DFT results

At the HSE06 (partly with r²SCAN force constants) + T-matrix and Boltzmann transport level, Al on C's site in 4H-SiC (P63mc) (4H polytype, hexagonal (h) C site, charge -1, no free-carrier scattering, 1e20 defects/cm³) (remark: the same calculation in r2SCAN missed its lab check on dopants that give free carriers; the defect's scattering is probably a little low; from a small supercell, whose images affect the defect strongly) shows a lattice thermal conductivity at 300 K (perpendicular to c) of 222 W/(m K) and a lattice thermal conductivity at 300 K (along c) of 201 W/(m K). At the r²SCAN with HSE06 band edges level, Ni incorporated on the Ti sublattice in cubic TiSrO$_3$ (remark: less sure for a partly filled d or f shell; the host's gap is unsure; this method missed its lab check) shows a transition level above valence band (0/-2) of 1.40 eV and a transition level below conduction band (0/-2) of 1.93 eV. At the scalar-relativistic Hartree-Fock level, a free pair of neutral fluorine atoms (most stable electronic state found, E = 0 for the dissociated atoms) (remark: not checked against measurements) shows an interaction energy (0.7 Å apart) of 58.63 eV, an interaction energy (0.8 Å apart) of 30.50 eV, an interaction energy (0.9 Å apart) of 15.58 eV, an interaction energy (1 Å apart) of 7.755 eV, an interaction energy (1.1 Å apart) of 3.817 eV and an interaction energy (1.2 Å apart) of 2.038 eV. At the ωB97X-D3(BJ) level, the gas-phase association complex of Si(OCH$_3$)$_3$(CH$_2$CH$_2$CH$_3$) and cyclo-(OSiH$_2$OSiH$_2$) preceding formation of Si(OCH$_3$)$_2$(CH$_2$CH$_2$CH$_3$)(OSiH$_2$OSiH$_2$OCH$_3$) (singlet; second reactant: a molecular model of a siloxane ring of two Si; surface modeled: silica) shows a Si-O distance (longer bond that the reaction forms) of 2.80 Å and a Si-O Mayer bond order (longer bond that the reaction forms) of 0.05. According to r²SCAN+rVV10//rev-vdW-DF2, OH(a) → H(a) + O(a) on the Si-terminated (111) face of the C54 polymorph of TiSi$_2$ (remark: not checked against measurements) has a reaction energy (each species adsorbed separately) of -0.51 eV. At the transition-state theory on ωB97M-V//r²SCAN+rVV10 with a CCSD(T) cluster correction level, the etch step (*Si)2Si(OH)2 + HF(g) → (*Si)SiF(OH)2 + *SiH (HF breaking the Si-Si back bond; once the site has reacted with 1 H2O) on Si(111) with one H bonded to every outermost Si atom (A = 1.15 nm² per surface cell) (remark: r2SCAN+rVV10 missed its lab check on barriers) shows a log10 of the rate of crossing the barrier in s⁻¹ (from the gas at 1 Torr, per free site, 25 °C) of -20.4, a log10 of the rate of crossing the barrier in s⁻¹ (from the gas at 1 Torr, per free site, 250 °C) of -10.7, a log10 of the rate of crossing the barrier in s⁻¹ (from the gas at 1 Torr, per free site, 600 °C) of -5.3, a log10 of the rate constant of crossing the barrier in s⁻¹ (from the adsorbed state, 25 °C) of -17.0, a log10 of the rate constant of crossing the barrier in s⁻¹ (from the adsorbed state, 250 °C) of -4.4 and a log10 of the rate constant of crossing the barrier in s⁻¹ (from the adsorbed state, 600 °C) of 2.4. According to HSE06 ΔSCF on r²SCAN+rVV10 geometries, a Zr atom (bonded to 4 I) of gaseous zirconium tetraiodide (ZrI4) (free molecule) (remark: its lab check passed, but lacked some of these elements; less sure for a transition metal in a compound) has a core-level Zr 3d5/2 binding-energy shift (relative to Zr bonded to 4 Cl in gaseous ZrCl4) of -1.27 eV. At the r²SCAN ΔSCF on r²SCAN+rVV10 geometries level, a Cl atom (in ClMo; bonded to Mo, and to 2 W of the surface) of the adsorbed product of the step MoCl3* → MoCl2* + Cl* (earlier: MoCl5 dissociates at its bond to Cl, then the fragment gives Cl to the face) on clean W(110) (at a coverage of 0.88/nm²) (remark: its lab check passed, but had no case like this; one Cl had left the Mo atom beforehand, which the equation doesn't show; the product may have lower forms) shows a core-level Cl 2p3/2 binding energy (from the Fermi level, calibrated to one measured line) of 198.82 eV. According to r²SCAN-D4//ωB97X-D3(BJ), the gas-phase ion-pair formation e⁻ + YCl2(NHMe) → YCl(NHMe)⁺ + Cl⁻ + e⁻ (remark: not checked against measurements) has a thermochemical threshold energy at 0 K of 7.65 eV. At the one-shot HSE06 on r²SCAN+rVV10 orbitals and geometries level, a vacuum-separated ZrO$_2$ ($\bar{1}$11) slab containing 4 cation layers and constructed from the monoclinic structure (space group P21/c) (pristine surface) (remark: not checked against measurements; the k-mesh can miss a band edge) shows an electron affinity (from the bulk band edge, mean of both faces) of 2.58 eV. At the HSE06 level, La on Ge's site in zinc-blende GeSi (F-43m) (remark: not checked against measurements) shows a highest stable charge of 1 e and a lowest stable charge of -1 e. According to ωB97M-V//r²SCAN+rVV10, the etch reaction NiO(s) + 2 Hacac(g) → Ni(acac)2(g) + H2O(g) of NiO bulk (Fm-3m) (remark: only r2SCAN+rVV10 has a lab check's verdict; another spin state is close in energy) has an overall reaction energy per atom removed of 0.58 eV. According to HSE06-D3(BJ)//r²SCAN+rVV10, the reaction N-H* + Ru(EtCp)(NC4H4) → N-Ru(EtCp)* + pyrrole (Ru(EtCp)(NC4H4) = (ethylcyclopentadienyl)(pyrrolyl)ruthenium) on a-Si$_3$N$_4$ with 4.3 NH$_2$/nm² and 4.3 NH/nm² (slab cell with a surface area of 1.16 nm²) (remark: r2SCAN+rVV10 missed its lab check on barriers; its edge-sharing tetrahedra may be unusually reactive; one patch of a glass that a learned potential made; the slab has a lower form) has an activation barrier (from the adsorbed state) of 1.31 eV and a transition-state energy (relative to the separated reactants) of 0.26 eV. At the r²SCAN+rVV10//rev-vdW-DF2 level, splitting of cyclo[CH(SiI)CHCHCHCH]* into cyclopentadienyl* and SiI* on CsCl-type RuSi(110) with mixed Ru/Si termination (remark: not checked against measurements) shows a reaction energy (each species adsorbed separately) of 0.48 eV. According to harmonic transition-state theory on RPBE//rev-vdW-DF2, the reaction cyclo[C(CH2CH3)CH2CH2CHCH]* → EtCpH* + H* on Ni(111) (EtCpH: 1-ethylcyclopentadiene) has a log10 of the forward rate constant in s⁻¹ (200 °C) of 8.7, a log10 of the forward rate constant in s⁻¹ (300 °C) of 9.4, a log10 of the forward rate constant in s⁻¹ (400 °C) of 9.9 and a log10 of the backward rate constant in s⁻¹ (300 °C, per site at unit coverages) of 7.9. According to LAK on r²SCAN geometries, an O atom (bonded to 1 Ga and 2 Zn; 3.04 Å from the defect) at an O vacancy holding one H (charge -1; as H on metal; the missing O was bonded to 1 In, 1 Ga and 2 Zn; nearest metals Ga at 1.9 Å, Zn at 2.0 Å, In at 2.2 Å, Zn at 2.7 Å and Ga at 3.5 Å) in amorphous InGaZnO$_4$ with a low mass density of 5.53 g cm⁻³ (remark: such values missed their lab check; a learned potential made the glass; it may ionize in a larger cell; metals trap two of the electrons, and in HSE06 such forms are almost never as stable as charge +1) has a quadrupole coupling C_Q of ¹⁷O of 4.12 MHz. At the B2GP-PLYP-D3(BJ)//ωB97X-D3(BJ) level, the gas-phase dissociative electron attachment e⁻ + ZrCl2(NEt2) → ZrCl2⁻ + NEt2 (remark: not checked against measurements) shows a thermochemical threshold energy at 0 K of 2.77 eV. According to r²SCAN + a Boltzmann size-effect model, Pt$_8$Ti (No. 139) (J ⟂ [001] within the (110) surface plane, single crystal, Fuchs-Sondheimer-type diffuse surfaces with p = 0) (remark: not checked against measurements; its bulk resistivity comes from a calculation that missed its lab check) has a thin-film resistivity at 295 K (5 nm thick) of 20.4 μΩ cm, a thin-film resistivity at 295 K (10 nm thick) of 16.9 μΩ cm and a thin-film resistivity at 295 K (20 nm thick) of 14.8 μΩ cm. According to r²SCAN+rVV10, atomic Cl adsorbed on α-quartz SiO2(0001) with 9.7 F per nm² (surface coverage 0.70 /nm²) (remark: not checked against measurements) has an adsorption energy (negative if bound) of -0.19 eV and an adsorption energy (against half a free Cl2 molecule) of 1.12 eV. According to LAK on r²SCAN geometries, an O atom (bonded to 1 In, 1 Ga and 1 Zn at 1.79 to 2.08 Å) in amorphous oxide with a metal composition of In:Ga:Zn = 2:1:1 (quenched, defect-free, sample ID 5) (remark: such values missed their lab check; a learned potential made the glass) has a quadrupole coupling C_Q of ¹⁷O of 4.07 MHz. At the HSE06 ΔSCF on r²SCAN geometries level, an In atom (with a share of the trapped electrons; neighbours O at 2.18, 2.22, 2.24 and 2.34 Å; nearest metal Zn at 2.73 Å; 2.71 Å from the defect) at interstitial H (charge -1; as a hydroxyl; nearest metals Zn at 2.3 Å, Zn at 2.4 Å, In at 2.7 Å, In at 2.7 Å and In at 3.1 Å) in amorphous oxide with a metal composition of In:Ga:Zn = 5:1:6 (remark: not checked against measurements; a learned potential made the glass; metals trap two of the electrons, and in HSE06 such forms are almost never as stable as charge +1; includes a lasting rearrangement of the glass; without the cell's charged background, about 0.2 eV higher per unit of positive charge) shows a core-level In 3d binding-energy shift (relative to its element's mean in the defect-free film) of -0.20 eV. At the HSE06 level, Cu (No. 225) (at the r2SCAN equilibrium geometry) shows a ballistic conductance per area (across the (001) plane) of 1.09 ×10¹⁵ S/m², a ballistic conductance per area (across the (110) plane) of 1.17 ×10¹⁵ S/m² and a ballistic conductance per area (across the (111) plane) of 1.13 ×10¹⁵ S/m². At the PBEsol on HSE06 geometries level, an O vacancy in polar orthorhombic HfO$_2$ (No. 29) (charge +1, spin 1/2, on the O site with 3 Hf at a mean 2.10 Å, about C1 symmetry, nucleus: O with 4 Hf at 2.12 to 2.29 Å, 2.12 Å from the atom with the most spin) (remark: the electron may be partly the host's own) shows an isotropic ¹⁷O hyperfine coupling a of -12.1 MHz, an axial ¹⁷O hyperfine coupling b (A∥ = a + 2b) of -1.94 MHz, a quadrupole coupling eQVzz/h of ¹⁷O of -1.11 MHz and a net spin on the atom (in its Voronoi cell) of 0.014 electrons. At the transition-state theory on optB88-vdW//r²SCAN+rVV10 level, the reaction [C5H13O2Si]* + Ru(tmm)(CO)3 → [C5H13O2Si]Ru(tmm)(CO)2* + CO (Ru(tmm)(CO)3 = tricarbonyl(trimethylenemethane)ruthenium) at a full inhibitor layer of trimethoxy(propyl)silane (bound by Si(nPr)(OMe)3 + H* → SiC5H13O2* + CH4O; 2.0 per nm²), less one molecule per cell, on a-WO$_3$ with 4.1 OH/nm² (W native oxide model) (1.46 nm² periodic slab, gas held at 10 Pa) (remark: not checked against measurements; an unconfirmed saddle; one patch of a glass that a learned potential made; with estimated vibrations) shows a log10 of the rate constant of the reaction from the adsorbed state in s⁻¹ (250 °C) of -6.1.